{"formula": "KFe2S3", "sg": "Cmcm", "xc": "r2SCAN", "average on-site force constant of K [N/m]": 14, "average on-site force constant of Fe [N/m]": 192, "average on-site force constant of S [N/m]": 129}
{"formula": "TaRhBa₂O₆", "sg": "No. 194", "xc": "r2SCAN", "average on-site force constant of Ba [N/m]": 98, "average on-site force constant of Rh [N/m]": 499, "average on-site force constant of Ta [N/m]": 496, "average on-site force constant of O [N/m]": 200}
{"formula": "elpasolite LuLiCs₂Cl₆", "xc": "r2SCAN+rVV10", "average on-site force constant of Cs [N/m]": 29, "average on-site force constant of Li [N/m]": 19, "average on-site force constant of Lu [N/m]": 177, "average on-site force constant of Cl [N/m]": 58}
{"formula": "CoBO₃", "sg": "No. 167", "xc": "r2SCAN+U", "average on-site force constant of Co [N/m]": 473, "average on-site force constant of B [N/m]": 611, "average on-site force constant of O [N/m]": 410}
{"formula": "Mg4Nb2O9", "sg": "P-3c1", "xc": "r2SCAN", "average on-site force constant of Mg [N/m]": 162, "average on-site force constant of Nb [N/m]": 547, "average on-site force constant of O [N/m]": 223}
{"formula": "tetragonal indium sulfide", "xc": "r2SCAN", "average on-site force constant of In [N/m]": 128, "average on-site force constant of S [N/m]": 119}
{"formula": "Ru₃Sr₆O₁₄", "sg": "No. 143", "xc": "r2SCAN", "average on-site force constant of Sr [N/m]": 117, "average on-site force constant of Ru [N/m]": 558, "average on-site force constant of O [N/m]": 172}
{"formula": "FeLa₆Ge₂S₁₄", "sg": "No. 143", "xc": "r2SCAN", "average on-site force constant of La [N/m]": 114, "average on-site force constant of Fe [N/m]": 59, "average on-site force constant of Ge [N/m]": 268, "average on-site force constant of S [N/m]": 113}
{"formula": "BeHgS₂", "sg": "No. 33", "xc": "r2SCAN", "average on-site force constant of Hg [N/m]": 75, "average on-site force constant of Be [N/m]": 123, "average on-site force constant of S [N/m]": 149}
{"formula": "K2PdH4", "sg": "I4/mmm", "xc": "r2SCAN", "average on-site force constant of K [N/m]": 30, "average on-site force constant of Pd [N/m]": 299, "average on-site force constant of H [N/m]": 77}
{"formula": "Ga2S3", "sg": "Cmc21", "xc": "r2SCAN+rVV10", "average on-site force constant of Ga [N/m]": 153, "average on-site force constant of S [N/m]": 147}
{"formula": "YbRbO₂", "sg": "No. 166", "xc": "r2SCAN", "average on-site force constant of Rb [N/m]": 57, "average on-site force constant of Yb [N/m]": 226, "average on-site force constant of O [N/m]": 127}